DFT results

Ba2Pt3AuSn4 (P-4m2); DFT-PBEsol (remark: without LO-TO splitting); maximum zone-center phonon frequency (no LO-TO splitting) 174 cm⁻¹